| formula | system | method | remark | initial-state chemical shift of the O 1s binding energy from its mean in the defect-free film [eV] | initial-state contribution to the O 1s binding energy shift, referenced to the same atom with no defect present [eV] |
|---|---|---|---|---|---|
| non-crystalline InGaZnO4 | O atom (bonded to 2 In and 1 Ga; 3.55 Å from the defect) at an O vacancy holding one H (charge -1; as H on metal; the missing O was bonded to 2 In and 2 Zn; nearest metals In at 2.0 Å, Zn at 2.0 Å, In at 2.5 Å, Zn at 2.8 Å and Ga at 3.6 Å) | r2SCAN meta-GGA | not checked against measurements; a learned potential made the glass; it may ionize in a larger cell; metals trap two of the electrons, and in HSE06 such forms are almost never as stable as charge +1; without the cell's charged background, about 0.2 eV higher per unit of positive charge; with the core hole its sign may differ | 0.26 | 0.06 |